Simulation summary

HISS run on rutile TiO2 (P42/mnm), Zn on Ti's site, net spin 1 μB at charge -1 and 0 μB at charge -2 (remark: one charge is never the lowest (negative U); depends on the cell's size; the host also self-traps holes; such values missed their lab check) finished: optical ionization energy (vertical) for hole detrapping from charge -1 = 2.55 eV
DFT-HSE06 run on A-lanthanum oxide, Ti at the La position (TiLa), total magnetization (μB): 1 for q = 0, 0 for q = -1, metastable minimum for q = 0 (remark: the spin is unsure; a lower electronic state was found; such energies were too low in their lab check) finished: vertical photoionization energy for electron emission from charge state -1 = 1.84 eV
HISS run on hafnium oxide (Pca2_1, No. 29), Si at the Hf position (SiHf), overall spin moment 1 μB when the defect charge is -1, 0 μB when it is -2 (remark: such values missed their lab check) finished: vertical photoionization energy for electron emission from charge state -2 = 2.60 eV, vertical transition energy for radiative hole capture, initial charge state -2 = 4.37 eV
DFT-HSE06 run on MgO (Fm-3m), Sc on Mg's site, net spin 0 μB at charge +1 and 1 μB at charge 0 (remark: such energies were too low in their lab check) finished: vertical photoionization energy for electron emission from charge state 0 = 1.58 eV, vertical transition energy for radiative hole capture, initial charge state 0 = 4.96 eV
DFT-r2SCAN run on bixbyite indium oxide, C at the O position (CO), overall spin moment 1 μB when the defect charge is +3, 0 μB when it is +2 (remark: it has rearranged away from the named sites; a lower state was found; one charge is never the lowest (negative U); such energies were too low in their lab check) finished: vertical photoionization energy for electron emission from charge state +2 = 1.64 eV
DD-r2SCAN run on alpha-gallium nitride, Mn-vacancy pair (MnGa–VN), overall spin moment 5 μB when the defect charge is 0, 4 μB when it is -1 (remark: such values missed their lab check) finished: vertical photoionization energy for electron emission from charge state -1 = 1.13 eV, vertical transition energy for radiative hole capture, initial charge state -1 = 2.56 eV
HISS run on 3C-silicon carbide (F-43m, No. 216), C monovacancy (VC), overall spin moment 1 μB when the defect charge is +1, 0 μB when it is 0 (remark: a lower electronic state was found; such values missed their lab check) finished: vertical photoionization energy for electron emission from charge state 0 = 1.38 eV, vertical transition energy for radiative hole capture, initial charge state 0 = 1.37 eV
DFT-HSE06 run on diamond cubic silicon (Fd-3m, No. 227), C-Cr pair (C_{Si}–Cr_{i}), total magnetization (μB): 5 for q = +1, 4 for q = 0, metastable minimum for q = +1 (remark: the pair isn't bound at some charges; such energies were too low in their lab check) finished: vertical photoionization energy for electron emission from charge state 0 = 1.14 eV
HISS run on 2H-tungsten diselenide, Re at the W position (ReW), overall spin moment 1 μB when the defect charge is 0, 0 μB when it is -1 (remark: a lower electronic state was found; such values missed their lab check) finished: vertical photoionization energy for electron emission from charge state -1 = 0.35 eV, vertical transition energy for radiative hole capture, initial charge state -1 = 1.19 eV
DD-r2SCAN run on monoclinic zirconia, N at the O position (NO), 3-fold Zr-coordinated O site, mean distance 2.09 Å, total magnetic moment 0 μB for q = +3 and 1 μB for q = +2, metastable configuration for q = +2 (remark: one charge is never the lowest (negative U); the spin is unsure; a lower electronic state was found; the host also self-traps holes; such values missed their lab check) finished: optical ionization energy (vertical) for hole detrapping from charge +3 = 5.61 eV
DFT-HSE06 run on α-quartz silica (P3_221, No. 154), Ge-Zr pair (GeSi–ZrSi), overall spin moment 0 μB when the defect charge is 0, 1 μB when it is -1 (remark: the same atoms are lower as another defect; the pair isn't bound at some charges; such energies were too low in their lab check) finished: vertical photoionization energy for electron emission from charge state -1 = 4.09 eV, vertical transition energy for radiative hole capture, initial charge state -1 = 3.73 eV
DFT-r2SCAN run on C-type yttrium oxide, N at the O position (NO), overall spin moment 2 μB when the defect charge is +3, 1 μB when it is +2 (remark: it has rearranged away from the named sites; one charge is never the lowest (negative U); the host also self-traps holes; such energies were too low in their lab check) finished: optical ionization energy (vertical) for hole detrapping from charge +3 = 1.63 eV
DD-r2SCAN run on wurtzite zinc oxide, Na-vacancy pair (NaZn–VO), overall spin moment 0 μB when the defect charge is +1, 1 μB when it is 0 (remark: one charge is never the lowest (negative U); such values missed their lab check) finished: vertical photoionization energy for electron emission from charge state 0 = 1.80 eV, vertical transition energy for radiative hole capture, initial charge state 0 = 1.55 eV
DFT-HSE06 run on beta-gallium oxide (C2/m, No. 12), Zr-vacancy pair (ZrGa–VGa), 4-fold O-coordinated Ga site (mean distance 1.84 Å) and 4-fold O-coordinated Ga site (mean distance 1.84 Å), total magnetic moment 1 μB for q = +1 and 2 μB for q = 0, metastable configuration for q = +1 (remark: it has rearranged away from the named sites; one charge is never the lowest (negative U); may be a broken-symmetry spin state; the host also self-traps holes; its two charges lie on unlike sites; such energies were too low in their lab check) finished: optical ionization energy (vertical) for hole detrapping from charge +1 = 1.82 eV
DFT-r2SCAN run on rhombohedral perovskite lanthanum aluminate, H in an interstitial position (H_{i}), overall spin moment 1 μB when the defect charge is 0, 0 μB when it is -1 (remark: one charge is never the lowest (negative U); such energies were too low in their lab check) finished: vertical photoionization energy for electron emission from charge state -1 = 3.16 eV, vertical transition energy for radiative hole capture, initial charge state -1 = 1.23 eV
DD-r2SCAN run on HZO (Pc, No. 7), Ga-vacancy pair (GaHf–VO), O site, 2 Hf + 1 Zr neighbours at a mean 2.11 Å, net moment 1 μB at charge -2 and 0 μB at charge -3 (remark: it has rearranged away from the named sites; such values missed their lab check) finished: vertical photoionization energy for electron emission from charge state -3 = 1.57 eV
DFT-HSE06 run on rutile tin dioxide (P4_2/mnm, No. 136), Sn monovacancy (VSn), overall spin moment 1 μB when the defect charge is -3, 0 μB when it is -4 (remark: an unsure charge correction; such energies were too low in their lab check) finished: vertical photoionization energy for electron emission from charge state -4 = 1.36 eV, vertical transition energy for radiative hole capture, initial charge state -4 = 1.50 eV
HISS run on wurtzite AlN (P63mc), P on Al's site, net spin 1 μB at charge -3 and 0 μB at charge -4 (remark: one charge is never the lowest (negative U); an unsure charge correction; such values missed their lab check) finished: vertical photoionization energy for electron emission from charge state -4 = 1.55 eV, vertical transition energy for radiative hole capture, initial charge state -4 = 5.07 eV
DFT-HSE06 run on β-silicon nitride, O-H pair (O_{N}–H_{i}), 3-fold Si-coordinated N site, mean distance 1.74 Å, total magnetic moment 0 μB for q = -2 and 1 μB for q = -3, metastable configuration for q = -2 (remark: it has rearranged away from the named sites; one charge is never the lowest (negative U); the pair isn't bound at some charges; such energies were too low in their lab check) finished: vertical photoionization energy for electron emission from charge state -3 = 1.50 eV, vertical transition energy for radiative hole capture, initial charge state -3 = 4.26 eV
DD-r2SCAN run on diamond (carbon), substitutional Pt (PtC), overall spin moment 3 μB when the defect charge is -1, 2 μB when it is -2 (remark: such values missed their lab check) finished: vertical photoionization energy for electron emission from charge state -2 = 0.34 eV, vertical transition energy for radiative hole capture, initial charge state -2 = 5.25 eV
DD-r2SCAN run on IGZO (P2/m, No. 10), N-vacancy pair (NO–VZn), cation-ordered cell, O site with 2 Ga + 2 Zn neighbours and average bond length 1.99 Å, M = 2 μB at charge +1, M = 1 μB at charge 0 (remark: one charge is never the lowest (negative U); such values missed their lab check) finished: vertical photoionization energy for electron emission from charge state 0 = 2.58 eV, vertical transition energy for radiative hole capture, initial charge state 0 = 1.50 eV
HISS run on tetragonal SrTiO3 (I4/mcm), Os on Ti's site, net spin 1 μB at charge -1 and 0 μB at charge -2 (remark: depends on the cell's size; may include a distortion of the host itself; such values missed their lab check) finished: vertical photoionization energy for electron emission from charge state -2 = 0.90 eV, vertical transition energy for radiative hole capture, initial charge state -2 = 3.16 eV
DFT-r2SCAN run on alpha-alumina, Hg at the Al position (HgAl), overall spin moment 0 μB when the defect charge is -1, 1 μB when it is -2 (remark: such energies were too low in their lab check) finished: vertical photoionization energy for electron emission from charge state -2 = 2.03 eV, vertical transition energy for radiative hole capture, initial charge state -2 = 5.12 eV
HISS run on cubic scandium oxide (Ia-3, No. 206), F at the O position (FO), overall spin moment 1 μB when the defect charge is 0, 0 μB when it is -1 (remark: such values missed their lab check) finished: vertical photoionization energy for electron emission from charge state -1 = 1.55 eV, vertical transition energy for radiative hole capture, initial charge state -1 = 5.10 eV